When the Ti-Nb-Al compound TiNbAl6 in No. 12 is calculated with LDA (remark: doubtful: it includes the strain energy of another functional's geometry), the heat of formation is -0.4 eV/atom.

When ordered Sn0.4Ge0.6Te in No. 12 is calculated with LDA (remark: doubtful: it includes the strain energy of another functional's geometry), the heat of formation is -0.1 eV/atom.

When the indium gallium aluminum oxide In2GaAlO6 in No. 146 is calculated with MS2 (remark: doubtful: it includes the strain energy of another functional's geometry), the heat of formation is -2.0 eV/atom.

We ran r2SCAN on Sb2Ga2PAs3 in Pm (remark: doubtful: it includes the strain energy of another functional's geometry) and found that its heat of formation is -0.2 eV/atom.